Calculated properties

Compound	Symmetry	Functional	Electron effective mass [m_e]
magnesium aluminum hafnium oxide (MgAl₂HfO₆)	R3, No. 146	r2SCAN-L	0.87